First-principles data

Within r2SCAN, MoP [Pnma] is found to have a 450 nm reflectance of 47 %, a 550 nm reflectance of 50 %, a 633 nm reflectance of 54 % and a 650 nm reflectance of 55 %.

Sc$_5$Pt$_6$Al [Immm] was studied in r2SCAN, where its 450 nm reflectance equals 23 %, its 550 nm reflectance equals 50 %, its 633 nm reflectance equals 65 % and its 650 nm reflectance equals 68 %.

Cu$_4$ScS$_4$ [I$\bar{4}$2m] was studied in r2SCAN, where its 450 nm reflectance equals 29 %, its 550 nm reflectance equals 21 %, its 633 nm reflectance equals 19 % and its 650 nm reflectance equals 19 %.

Within r2SCAN, La$_2$AgAl$_2$ [C2/m] is found to have a 450 nm reflectance of 56 %, a 550 nm reflectance of 57 %, a 633 nm reflectance of 58 % and a 650 nm reflectance of 58 %.

La$_2$PdAu$_3$Sn$_2$ [P3m1] was studied in r2SCAN, where its 450 nm reflectance equals 43 %, its 550 nm reflectance equals 45 %, its 633 nm reflectance equals 46 % and its 650 nm reflectance equals 47 %.

Au$_4$Zn$_3$In [Pmma] was studied in r2SCAN, where its 450 nm reflectance equals 79 %, its 550 nm reflectance equals 76 %, its 633 nm reflectance equals 75 % and its 650 nm reflectance equals 75 %.

Within r2SCAN, Hf$_4$MnRu$_3$ [P4/mmm] is found to have a 450 nm reflectance of 51 %, a 550 nm reflectance of 52 %, a 633 nm reflectance of 51 % and a 650 nm reflectance of 52 %.

Within r2SCAN, Sr$_2$Ca$_6$Ru [Fm$\bar{3}$m] is found to have a 450 nm reflectance of 63 %, a 550 nm reflectance of 57 %, a 633 nm reflectance of 59 % and a 650 nm reflectance of 59 %.